| Compound | Theory | Calculated band gap E_g [eV] |
|---|---|---|
| glaserite-type K₃ScV₂O₈ | DD-r2SCANH | 6.18 |